DFT results

RbScO2 (space group P63/mmc), -3% biaxial strain in the (0001) plane by HSEsol → calculated E$_g$ 4.9 eV